First-principles data

With B2GP-PLYP-D3(BJ)//ωB97X-D3(BJ), we obtain for the gas-phase dissociative ionization e⁻ + Cu(acac)(PF3) → Cu(acac)⁺ + PF3 + 2 e⁻ (acac: acetylacetonato) (remark: not checked against measurements; the double hybrid and the other functionals disagree) a thermochemical threshold at 0 K of 9.99 eV.

Calculations on Zn(NH2)⁺ formation from gas-phase ZnF(NH2) (e⁻ + ZnF(NH2) → Zn(NH2)⁺ + F + 2e⁻) with ωB97M-V//ωB97X-D3(BJ) (remark: not checked against measurements) yield a thermochemical threshold at 0 K of 13.37 eV.

Calculations on the gas-phase dissociative electron attachment e⁻ + SnCl(OEt) → Sn(OEt) + Cl⁻ with B2GP-PLYP-D3(BJ)//ωB97X-D3(BJ) (remark: not checked against measurements) yield a thermochemical threshold at 0 K of 0.66 eV.

With r2SCAN-D4//ωB97X-D3(BJ), we obtain for the gas-phase ion-pair formation e⁻ + ZnMeI → ZnI⁻ + CH3⁺ + e⁻ (remark: not checked against measurements) a thermochemical threshold at 0 K of 10.80 eV.

Calculations on the gas-phase ion-pair formation e⁻ + GeMe2(OMe)2 → GeMe2(OMe)⁺ + OCH3⁻ + e⁻ with ωB97M-V//ωB97X-D3(BJ) (remark: not checked against measurements) yield a thermochemical threshold at 0 K of 8.83 eV.

Calculations on the gas-phase dissociative electron attachment e⁻ + Te(iPr)2 → Te(iPr) + iPr⁻ with B2GP-PLYP-D3(BJ)//ωB97X-D3(BJ) (remark: not checked against measurements; a structure keeps a stray imaginary mode) yield a thermochemical threshold at 0 K of 2.38 eV.

With CCSD(T)//ωB97X-D3(BJ), we obtain for the gas-phase dissociative ionization e⁻ + Et2O → CH3CH2OCH2CH2⁺ (rearranged) + H + 2 e⁻ (parent molecule: diethyl ether) a thermochemical threshold at 0 K of 10.15 eV.

Calculations on the gas-phase dissociative ionization e⁻ + Ru(CO)(N2) → Ru(CO)⁺ + N2 + 2 e⁻ with B2GP-PLYP-D3(BJ)//ωB97X-D3(BJ) (remark: not checked against measurements) yield a thermochemical threshold at 0 K of 8.60 eV.

With PBE0-D3(BJ)//ωB97X-D3(BJ), we obtain for the gas-phase ion-pair formation e⁻ + In(CF3)3 → In(CF3)2⁺ + CF3⁻ + e⁻ (remark: not checked against measurements) a thermochemical threshold at 0 K of 8.31 eV.

Calculations on the gas-phase dissociative electron attachment e⁻ + AlMe2(NiPr2) → AlMe2 + NiPr2⁻ with PBE0-D3(BJ)//ωB97X-D3(BJ) (remark: not checked against measurements) yield a thermochemical threshold at 0 K of 3.12 eV.

Calculations on the gas-phase dissociative ionization e⁻ + MoO2Cl(OEt) → MoO2(OEt)⁺ + Cl + 2 e⁻ with B2GP-PLYP-D3(BJ)//ωB97X-D3(BJ) (remark: not checked against measurements) yield a thermochemical threshold at 0 K of 12.63 eV.

With CCSD(T)//ωB97X-D3(BJ), we obtain for the dissociative attachment process e + GeF2(NH2)2 → F + GeF(NH2)2⁻ in the gas phase (remark: not checked against measurements) a thermochemical threshold at 0 K of 3.51 eV.